First-principles data

Compound  Symmetry  System  Functional  Remark  Result
pyrite-type SnO$_{2}$  Pa$\bar{3}$, no. 205  sheared by +2.25% between the [110] and [001] axes  DFT-r2SCAN  -  lowest zone-center optical phonon frequency (negative if imaginary) 103.3 cm^-1
wolframite InTaO$_{4}$  P2/c, no. 13  under biaxial strain of -0.5% in the (001) plane  DFT-HSE06  -  longest In bond length in the first coordination shell 2.220 Å; strain along the (001) plane normal 0.442 %
CsCdP  P63/mmc  -  vdW-DF3-opt1  doubtful: the gap is so narrow that the bands may be inverted  orientationally averaged effective hole mass (harmonic average) 0.066 m₀
HfSn2S6  R-3  at 1.5 GPa  rVV10  -  lowest zone-center optical phonon frequency (negative if imaginary) 15.20 cm^-1
rhombohedral Al1 Co3 Y2  R$\bar{3}$m, no. 166  -  vdW-DF3-opt1  -  calculated E$_{g}$ 0.00 eV
monoclinic ordered K$_{1.5}$Na$_{1.5}$H$_{2}$F  Cm, no. 8  -  SevenNet-0 (machine-learned potential)  -  volume per atom 18.1 Å³/atom
tetragonal Co1 Ru1 Sc2  P4/mmm, no. 123  -  DFT-PBEsol  -  volume per atom 15.2 Å³/atom
orthorhombic Ga1 Ti5  Cmmm, no. 65  ε_[001] = +1%, uniaxial  DFT-PBEsol  -  D(E) averaged from about 0.2 eV below to about 0.2 eV above E$_{F}$ 1.260 states/eV per atom; strain energy per atom 0.470 meV/atom; uniaxial stress (tension positive) 0.748 GPa
tetragonal Au1 Bi1 O4  I$\bar{4}$, no. 82  -  DFT-HSE06  -  volume per atom 16.4 Å³/atom
orthorhombic ordered InP$_{0.8}$Sb$_{0.2}$  Imm2, no. 44  under biaxial strain of -3.6% in the (100) plane  r²SCAN+D3(BJ)-ATM+SOC  -  strain energy per atom 28.04 meV/atom; half-trace of the in-plane stress tensor (compression negative) -4.649 GPa
rhombohedral Al4 As2 N1 P1  R3m, no. 160  -  DFT (LDA)  -  volume per atom 18.4 Å³/atom
rhombohedral Al1 As3 In6 P4  R3m, no. 160  -  AK13  -  conduction-band effective mass 0.12 m₀
rhombohedral Ba2 Mn2 O8 Sr1  R$\bar{3}$m, no. 166  -  DFT-r2SCAN  doubtful: the cell and its end members may not have kept one structure  ΔH$_{mix}$ relative to Ba$_{3}$Mn$_{2}$O$_{8}$ (R$\bar{3}$m) and Sr$_{3}$Mn$_{2}$O$_{8}$ (R$\bar{3}$m) 13.41 meV/atom
orthorhombic ordered Cs$_{0.5}$Rb$_{0.5}$NaTiO$_{3}$  Amm2, no. 38  ε_[100] = +3.6%, uniaxial  DFT-r2SCAN  without LO-TO splitting  highest optical phonon frequency at Γ 817 cm^-1
orthorhombic Nb2 Pt3  Immm, no. 71  -  MACE-MPA-0 (machine-learned potential)  -  volume per atom 16.4 Å³/atom
monoclinic Al6 As4 Ga1 N3  C2/m, no. 12  -  DFT-PBEsol  -  ⟨d$_{NN}$⟩ (N site, 6-fold coordination) 2.181 Å
monoclinic Ba1 Cd1 Cl2 O2 Pb1  Cm, no. 8  at the lattice parameters of SrPbCdO$_{2}$Cl$_{2}$  DFT-PBEsol  without LO-TO splitting  highest optical phonon frequency at Γ 538 cm^-1
trigonal Al2 Ga4 P1 Sb5  P3m1, no. 156  -  DFT-PBEsol  -  G$_{VRH}$ 30.90 GPa; isotropic Young's modulus in the Voigt–Reuss–Hill (VRH) scheme 78.12 GPa; elastic stiffness c11 99.64 GPa; elastic stiffness c12 34.98 GPa; elastic stiffness c13 28.94 GPa; elastic stiffness c33 111.9 GPa
cubic Al4 As3 Bi1  P$\bar{4}$3m, no. 215  -  GW (G0W0@r²SCAN)  -  calculated minimum direct band gap 1.141 eV
hexagonal Mg1 Zn5  P$\bar{6}$2m, no. 189  -  AM05  -  volume per atom 15.3 Å³/atom
KNO3  R3m  +1% biaxial strain in the (10-10) plane, other dimensions held  r²SCAN+D3(BJ)  -  calculated E$_{g}$ 3.52 eV
rhombohedral Ga1 In1 O4 Zn1  R3m, no. 160  ε_[0001] = -2%, uniaxial  DFT-PBEsol  -  strain energy per atom 2.596 meV/atom; uniaxial stress (tension positive) -3.497 GPa
tetragonal Ag1 Nb1 Ta1  P4/nmm, no. 129  -  DFT-PBEsol  -  bulk modulus B 179 GPa
rhombohedral Mo4 Nb2 Ta1 Ti1  R$\bar{3}$m, no. 166  at the lattice parameters of TiTaW$_{2}$Mo$_{4}$  rVV10  -  D(E) averaged from about 0.2 eV below to about 0.2 eV above E$_{F}$ 0.895 states/eV per atom